Computed values

Task: estimate the DD-r2SCAN result for Co on Zn's site in zinc-blende ZnSe (space group F-43m) (in its lowest form at each charge) (remark: not checked against measurements).
Answer: Ω<sub>rel</sub> at q = 0 -0.7 Å3, biaxial strain coefficient of the formation energy, (001) plane, tensile strain positive, charge state q = 0 2 meV/% and slope of defect formation energy vs. axial tensile strain, uniaxial stress in the [110] direction, q = 0 1 meV/%

Q: What does r2SCAN meta-GGA give for an O atom (bonded to 4 In; 3.73 Å from the defect) at an O vacancy (charge +2; the missing O was bonded to 3 In; nearest metals In at 2.3 Å, In at 2.3 Å, In at 2.6 Å, In at 3.0 Å and In at 3.5 Å) in amorphous In2O3 (remark: such values missed their lab check; a learned potential made the glass; includes a lasting rearrangement of the glass)?
A: The ¹⁷O quadrupolar coupling constant C_Q is -1.82 MHz and the electric-field-gradient (EFG) asymmetry η is 0.27.